SnZn5S3Se3 (P3m1) by DFT (PBE) -> electron effective mass m* 0.84 m_0
In2GaAl3P6 (P-4m2), (110) plane strained biaxially by -3%, remaining dimensions unchanged by optB88-vdW -> electron effective mass m* 0.34 m_0